First-principles data

Formula & Case & Functional & Remark & Result \\
\hline
amorphous GaZnO_x (Ga/Zn = 5/1) & Ga atom (with a share of the trapped electrons; neighbours O at 1.88, 1.95, 2.03 and 2.09 Å; nearest metal Ga at 2.41 Å; 2.56 Å from the defect) at interstitial H (charge -1; as a hydroxyl; nearest metals Ga at 2.4 Å, Ga at 2.6 Å, Ga at 2.7 Å, Zn at 3.0 Å and Ga at 3.2 Å) & DFT (r2SCAN) & such values missed their lab check; a learned potential made the glass; metals trap two of the electrons & ⁷¹Ga quadrupolar coupling constant C_Q -32.3 MHz; asymmetry ηQ of the quadrupole coupling tensor 0.17 \\
amorphous InGaO_x (In/Ga = 1/5) & Ga atom (bonded to 4 O at 1.81 to 1.87 Å), quenched sample no. 8, free of defects & LAK on r2SCAN geometries & such values missed their lab check; a learned potential made the glass & ⁷¹Ga quadrupolar coupling constant C_Q 15.2 MHz \\